With r²SCAN, we obtain for Hf₃ZrN₃ (R3m, #160) an atomic volume of 13.4 A^3/atom.

Calculations on a neutral Mo-on-Ta antisite (site 2 of 2) in Ta3Mo5 (Cmmm) (32-atom cell, Mo-rich) with GGA-PBEsol yield a formation enthalpy of -0.12 eV.

With r²SCAN, we obtain for the (110) face of Mg₂PdAu₈ (C2/m, #12) (11.6-Å-thick slab) a surface formation energy of 1.23 J/m².

Calculations on a (10-10) film of Y₃CuAl₅ (about 12 Å thick, orientation given in the ordered crystal's axes, with lanthanum in place of the outermost yttrium) with HSE06 yield a calculated band gap Eg of 0.00 eV.

Calculations on O substituting for F in SrY2F8 (P4/mmm) (1 in 24) with GGA-PBEsol yield a ΔE_sub of 4.04 eV.

Calculations on TaRhP (Pnma, #62) with r²SCAN yield an electronic density of states near the Fermi level (within about 0.4 eV) of 0.540 states/eV per atom.

Calculations on W₂GeSi₃ (P2₁/m, #11) with v2-sregTM yield an electronic density of states near the Fermi level (within about 0.4 eV) of 0.148 states/eV per atom.

Calculations on an Ag atom occupying a Ca lattice site (Ag(Ca)) in CaMgSc₄O₈ (R3m, #160) (1/4 substitution) with GW (G0W0@r2SCAN) yield a calculated largest energy gap near the Fermi level of 2.683 eV and a calculated energy of the lowest unoccupied state relative to the highest occupied state of 2.294 eV.